{"compound": "Cd₃Zn₅S₂Te₆", "space_group": "Cm, No. 8", "system": "neutral missing sulfur atom (VS) (next to 1 Cd and 3 Zn), calculated in a cell of 32 atoms", "method": "evGW@r²SCAN", "calculated widest gap near the Fermi level [eV]": 1.775, "calculated gap between filled and empty levels [eV]": 1.775}
{"compound": "Hg₃As₂Cl₂", "space_group": "P1̄, No. 2", "system": "sulfur incorporated on the arsenic sublattice (SAs), on 1 of 10 sublattice sites", "method": "r²SCAN+D3(BJ)", "calculated widest gap near the Fermi level [eV]": 0.403, "calculated gap between filled and empty levels [eV]": 0.000}
{"compound": "Cd₆S₂Se₃Te", "space_group": "P31m, No. 157", "system": "neutral tellurium-on-selenium antisite defect (TeSe), calculated in a cell of 36 atoms", "method": "BLYP+D3", "calculated widest gap near the Fermi level [eV]": 0.832, "calculated gap between filled and empty levels [eV]": 0.832}
{"compound": "rocksalt magnesium selenide", "system": "rhenium incorporated on the magnesium sublattice (ReMg), on 1 of 16 sublattice sites", "method": "mBJ", "calculated widest gap near the Fermi level [eV]": 1.308, "calculated gap between filled and empty levels [eV]": 0.000, "lab value": "undoped MgSe (zinc blende, F-43m): band gap = 4.05 eV (300 K)"}